DFT results

crystal, space group, system, theory, remark, CBM depth below vacuum [eV]
delta-lithium metaaluminate (110) surface, -, slab thickness = 5.5 Å, DFT (r2SCAN), -, 1.70
Cs₂LiFeCl₆, -, "(110) film, approximately 14 Å thick, with F on the outermost Cl sites", DFT (r2SCAN), -, 5.08
monoclinic Li₂Ba₂ZrS₅ (010) surface, C2/m, slab thickness = 6.0 Å, r2SCAN+rVV10, -, 3.94
trigonal In₂Al₂P₃As (112̄0) surface, P3m1, slab thickness = 8.1 Å, hybrid DFT (HSE06), -, 3.46
LiYS2, I41/amd, "(101) surface, 9.7 Å film", DFT (r2SCAN), -, 3.25
monoclinic lead(IV) oxide (100) surface, C2/m, slab thickness = 7.8 Å, optB86b-vdW, -, 7.22
tetragonal Fr₂MgF₄ (100) surface, I4/mmm, slab thickness = 8.4 Å, DFT (PBEsol), -, 1.23
H₃OBr, -, "neutral vacancy on the hydrogen sublattice (V_{H}) in a sheet, calculated in a cell of 35 atoms", DFT (PBEsol), doubtful, 6.52